compound & case & theory & remark & result \\
\hline
the reaction AlI3* → AlI2* + I* on Al-terminated θ-CuAl2(001) precovered with 2.2 acac per nm² & 1.83 nm² cell, acac: acetylacetonate & harmonic transition-state theory on rev-vdW-DF2 & this method missed its lab check on clean surfaces' barriers; the layer rearranges into a higher form than its reference, and a lower one may exist; the layer has a lower arrangement that the search missed; the surface itself rearranges; may be too fast, as any rise to the separated fragments isn't counted & log10 of the forward rate constant in s⁻¹ (200 °C) 11.2; log10 of the forward rate constant in s⁻¹ (300 °C) 11.5; log10 of the forward rate constant in s⁻¹ (400 °C) 11.7 \\
CH2NH2* → CH2NH* + H* on the Ni/Si-terminated NiSi(010) surface (lattice parameters b < a < c) & - & harmonic transition-state theory on RPBE//rev-vdW-DF2 & - & log10 of the forward rate constant in s⁻¹ (200 °C) 4.5; log10 of the forward rate constant in s⁻¹ (300 °C) 6.0; log10 of the forward rate constant in s⁻¹ (400 °C) 7.1; log10 of the backward rate constant in s⁻¹ (300 °C, per site at unit coverages) 3.6 \\
reaction CoO(EtCp)* → Co(EtCp)* + O* on Co(0001) & - & harmonic transition-state theory on optB88-vdW//rev-vdW-DF2 & the same calculation in rev-vdW-DF2 missed its lab check on barriers & log10 of the forward rate constant in s⁻¹ (200 °C) 8.3; log10 of the forward rate constant in s⁻¹ (300 °C) 9.1; log10 of the forward rate constant in s⁻¹ (400 °C) 9.7; log10 of the backward rate constant in s⁻¹ (300 °C, per site at unit coverages) 9.0 \\
reaction Mo(CH2CHCH2)Cp(CO)2* → Mo(cyclo[CCHCHCHCH])(CH2CHCH2)(CO)2* + H* on Mo(110) precovered with 4.6 O per nm² & cell cross-section 1.75 nm^2 & harmonic transition-state theory on rev-vdW-DF2 & this method missed its lab check on clean surfaces' barriers; the barrier may be too high, as the path starts above the reactants' lowest state; may be too fast, as any rise to the separated fragments isn't counted & log10 of the forward rate constant in s⁻¹ (200 °C) -1.4; log10 of the forward rate constant in s⁻¹ (300 °C) 1.0; log10 of the forward rate constant in s⁻¹ (400 °C) 2.7 \\
CH3CH2OH* → CH3CH2O* + H* on Ru(0001) precovered with 2.9 tmm nm⁻² & 1.02 nm² cell, tmm: trimethylenemethane & harmonic transition-state theory on r2SCAN+rVV10//rev-vdW-DF2 & the same calculation in rev-vdW-DF2 missed its lab check on clean surfaces' barriers & log10 of the forward rate constant in s⁻¹ (200 °C) 6.6; log10 of the forward rate constant in s⁻¹ (300 °C) 7.4; log10 of the forward rate constant in s⁻¹ (400 °C) 8.0; log10 of the backward rate constant in s⁻¹ (300 °C, per site at unit coverages) 3.0; log10 of the reaction probability per collision from the gas (300 °C, if the layer doesn't block it) -5.2 \\
the reaction AlH3(N(CH3)3)* → AlH2(N(CH3)3)* + H* on Rh(111) precovered with 1.3 hfac per nm² & 1.57 nm² cell, hfac: hexafluoroacetylacetonate & harmonic transition-state theory on optB88-vdW//rev-vdW-DF2 & the same calculation in rev-vdW-DF2 missed its lab check on clean surfaces' barriers; it may split as it lands; may be too fast, as any rise to the separated fragments isn't counted & log10 of the forward rate constant in s⁻¹ (200 °C) 12.7; log10 of the forward rate constant in s⁻¹ (300 °C) 12.8; log10 of the forward rate constant in s⁻¹ (400 °C) 12.9 \\
reaction Ni(Me-amd)2* → Ni(CH3NC(CH3)NCH2)(Me-amd)* + H* on Al-terminated Ni2Al3(10-11) & Me-amd: N,N'-dimethylacetamidinate & harmonic transition-state theory on r2SCAN+rVV10//rev-vdW-DF2 & the same calculation in rev-vdW-DF2 missed its lab check on barriers; the barrier may be too low, as DFT didn't follow the whole path & log10 of the forward rate constant in s⁻¹ (200 °C) -1.2; log10 of the forward rate constant in s⁻¹ (300 °C) 1.4; log10 of the forward rate constant in s⁻¹ (400 °C) 3.2; log10 of the backward rate constant in s⁻¹ (300 °C, per site at unit coverages) -4.7; log10 of the reaction probability per collision from the gas (300 °C) 0.0 \\
H abstraction step Ir(N,N′-dimethylacetamidinate)(CO)2* → Ir(CH3NC(CH3)NCH2)(CO)2* + H* on iridium(111) at an Zn precoverage of 15.5 nm⁻² & 1.61 nm² cell, Me-amd: N,N'-dimethylacetamidinate & harmonic transition-state theory on rev-vdW-DF2 & this method missed its lab check on clean surfaces' barriers; may be too fast, as any rise to the separated fragments isn't counted & log10 of the forward rate constant in s⁻¹ (200 °C) -3.2; log10 of the forward rate constant in s⁻¹ (300 °C) -0.5; log10 of the forward rate constant in s⁻¹ (400 °C) 1.4; log10 of the reaction probability per collision from the gas (300 °C) -9.1 \\
Al(CH3)2Cl2* → Al(CH3)2Cl* + Cl* step on Al-terminated D0₂₃-ZrAl3(110) & - & harmonic transition-state theory on rev-vdW-DF2 & this method missed its lab check on barriers & log10 of the forward rate constant in s⁻¹ (200 °C) 7.5; log10 of the forward rate constant in s⁻¹ (300 °C) 8.4; log10 of the forward rate constant in s⁻¹ (400 °C) 9.0; log10 of the backward rate constant in s⁻¹ (300 °C, per site at unit coverages) 5.5 \\
decomposition of Al(CH3)2Cl* to Al(CH3)Cl* + CH3* on CH3-covered Al/Rh-terminated RhAl(110) at 7.9 CH3/nm² & cell cross-section 1.01 nm^2 & harmonic transition-state theory on RPBE//rev-vdW-DF2 & may be too fast, as any rise to the separated fragments isn't counted; the reactant is unbound in this method, so this means little & log10 of the forward rate constant in s⁻¹ (200 °C) -30.6; log10 of the forward rate constant in s⁻¹ (300 °C) -23.6; log10 of the forward rate constant in s⁻¹ (400 °C) -18.6 \\
dissociation of adsorbed SiCl3CH3 into adsorbed SiCl2CH3 and Cl on the Co/Si-terminated CoSi2(110) surface & - & harmonic transition-state theory on rev-vdW-DF2 & this method missed its lab check on barriers & log10 of the forward rate constant in s⁻¹ (200 °C) 5.6; log10 of the forward rate constant in s⁻¹ (300 °C) 6.7; log10 of the forward rate constant in s⁻¹ (400 °C) 7.4; log10 of the backward rate constant in s⁻¹ (300 °C, per site at unit coverages) 0.0; log10 of the reaction probability per collision from the gas (300 °C) -5.7 \\
dissociation of adsorbed SiHCl3 into adsorbed SiHCl2 and Cl on the Si-terminated C54-TiSi2(111) surface precovered with 4.4 CH3CH(CH3)O/nm² & cell cross-section 1.36 nm^2 & harmonic transition-state theory on rev-vdW-DF2 & this method missed its lab check on clean surfaces' barriers; the surface itself rearranges; the layer rearranges into a lower form than its reference; the layer has a lower arrangement that the search missed; counts from the reactant's rearranged layer; the search may have missed a lower arrangement of the layer; the barrier may be too low, as DFT didn't follow the whole path; a lower path may have been missed & log10 of the forward rate constant in s⁻¹ (200 °C) -5.1; log10 of the forward rate constant in s⁻¹ (300 °C) -2.0; log10 of the forward rate constant in s⁻¹ (400 °C) 0.2 \\
the reaction CH3NC(CH3)O* → CH3CNCH3* + O* on Cu(111) & - & harmonic transition-state theory on RPBE//rev-vdW-DF2 & - & log10 of the forward rate constant in s⁻¹ (200 °C) -9.8; log10 of the forward rate constant in s⁻¹ (300 °C) -5.9; log10 of the forward rate constant in s⁻¹ (400 °C) -3.2; log10 of the backward rate constant in s⁻¹ (300 °C, per site at unit coverages) 7.4 \\
loss of one O atom from adsorbed CH2CH(CH2)O to the Pt(111) surface, leaving CH2CHCH2* and O* & - & harmonic transition-state theory on RPBE//rev-vdW-DF2 & - & log10 of the forward rate constant in s⁻¹ (200 °C) -0.3; log10 of the forward rate constant in s⁻¹ (300 °C) 2.1; log10 of the forward rate constant in s⁻¹ (400 °C) 3.8; log10 of the backward rate constant in s⁻¹ (300 °C, per site at unit coverages) 0.5 \\
the reaction SiH2Cl2* → SiH2Cl* + Cl* on Ni-terminated δ-Ni2Si(100) (axes b < a < c) precovered with 22.9 Ni per nm² & 1.05 nm² cell & harmonic transition-state theory on rev-vdW-DF2 & this method missed its lab check on clean surfaces' barriers; an adsorbed state may be short-lived; it may split as it lands; the path may rise further; only an estimate, as no saddle converged; further bonds break past the saddle & log10 of the forward rate constant in s⁻¹ (200 °C) 12.0; log10 of the forward rate constant in s⁻¹ (300 °C) 12.1; log10 of the forward rate constant in s⁻¹ (400 °C) 12.1 \\
splitting of surface-bound Ru(CH3CH(CH2)CH3)Cl(CO)3 into RuCl(CO)3 and CH3CH(CH2)CH3 adsorbates on the aluminum/ruthenium-terminated (110) face of RuAl & - & harmonic transition-state theory on optB88-vdW//rev-vdW-DF2 & the same calculation in rev-vdW-DF2 missed its lab check on barriers; a ligand is bound by another atom than usual; only an estimate, as no saddle converged & log10 of the forward rate constant in s⁻¹ (200 °C) -5.6; log10 of the forward rate constant in s⁻¹ (300 °C) -2.3; log10 of the forward rate constant in s⁻¹ (400 °C) -0.1 \\
CH3CH2C* → CH3CHC* + H* on η2-CuAl(001) (Al/Cu-terminated, axis convention b < c < a) & - & harmonic transition-state theory on RPBE//rev-vdW-DF2 & - & log10 of the forward rate constant in s⁻¹ (200 °C) 1.4; log10 of the forward rate constant in s⁻¹ (300 °C) 3.4; log10 of the forward rate constant in s⁻¹ (400 °C) 4.8; log10 of the backward rate constant in s⁻¹ (300 °C, per site at unit coverages) 4.1 \\
the reaction AlH3(N(CH3)3)* → AlH3* + N(CH3)3* on Al/Ni-terminated NiAl(110) precovered with 3.0 (EtCp) per nm² & 1.64 nm² cell & harmonic transition-state theory on r2SCAN+rVV10//rev-vdW-DF2 & the same calculation in rev-vdW-DF2 missed its lab check on clean surfaces' barriers; the layer rearranges into a higher form than its reference, and a lower one may exist; only an estimate, as no saddle converged; may be too fast, as any rise to the separated fragments isn't counted & log10 of the forward rate constant in s⁻¹ (200 °C) 5.9; log10 of the forward rate constant in s⁻¹ (300 °C) 7.0; log10 of the forward rate constant in s⁻¹ (400 °C) 7.7 \\
surface decomposition of MoOI* to MoO* + I* on the Si termination of Mo5Si3(110) & - & harmonic transition-state theory on optB88-vdW//rev-vdW-DF2 & the same calculation in rev-vdW-DF2 missed its lab check on barriers & log10 of the forward rate constant in s⁻¹ (200 °C) -3.1; log10 of the forward rate constant in s⁻¹ (300 °C) -0.2; log10 of the forward rate constant in s⁻¹ (400 °C) 1.8; log10 of the backward rate constant in s⁻¹ (300 °C, per site at unit coverages) 1.7 \\
dissociation of adsorbed SiHCl3 into adsorbed SiCl3 and H on CO-precovered Co/Si-terminated CoSi(100) (3.4 CO/nm²) & cell cross-section 1.17 nm^2 & harmonic transition-state theory on optB88-vdW//rev-vdW-DF2 & the same calculation in rev-vdW-DF2 missed its lab check on clean surfaces' barriers; an adsorbed state may be short-lived; an earlier saddle may be higher; may be too fast, as any rise to the separated fragments isn't counted & log10 of the forward rate constant in s⁻¹ (200 °C) 6.0; log10 of the forward rate constant in s⁻¹ (300 °C) 7.1; log10 of the forward rate constant in s⁻¹ (400 °C) 7.9 \\
reaction Mo(cyclo[CCHCHCHCH])(Cp)* → Mo(Cp)* + cyclo[CCHCHCHCH]* on Si-terminated tetragonal MoSi2(112) & - & harmonic transition-state theory on RPBE//rev-vdW-DF2 & an adsorbate's ring lies on the surface, and has nearly left its metal & log10 of the forward rate constant in s⁻¹ (200 °C) 11.5; log10 of the forward rate constant in s⁻¹ (300 °C) 11.9; log10 of the forward rate constant in s⁻¹ (400 °C) 12.2 \\
reaction SiH4* → SiH3* + H* on Si-terminated MnP-type RhSi(011) (axes b < a < c) precovered with 4.4 CH2CHCH2 per nm² & cell cross-section 1.58 nm^2 & harmonic transition-state theory on RPBE//rev-vdW-DF2 & the saddle has no imaginary mode on a rigid slab; the saddle is mainly another motion than the bond's breaking & log10 of the forward rate constant in s⁻¹ (200 °C) -5.5; log10 of the forward rate constant in s⁻¹ (300 °C) -2.7; log10 of the forward rate constant in s⁻¹ (400 °C) -0.8; log10 of the backward rate constant in s⁻¹ (300 °C, per site at unit coverages) -0.3; log10 of the reaction probability per collision from the gas (300 °C, if the layer doesn't block it) -17.6 \\
Ta(CH3)3Cl2* → Ta(CH3)2Cl2* + CH3* on Al-terminated Al3Ta(110) with 17.2 preadsorbed Al atoms/nm² & cell cross-section 1.4 nm^2 & harmonic transition-state theory on r2SCAN+rVV10//rev-vdW-DF2 & the same calculation in rev-vdW-DF2 missed its lab check on clean surfaces' barriers; may be too fast, as any rise to the separated fragments isn't counted; DFT didn't follow the whole path & log10 of the forward rate constant in s⁻¹ (200 °C) 4.2; log10 of the forward rate constant in s⁻¹ (300 °C) 5.6; log10 of the forward rate constant in s⁻¹ (400 °C) 6.5; log10 of the reaction probability per collision from the gas (300 °C) -7.8 \\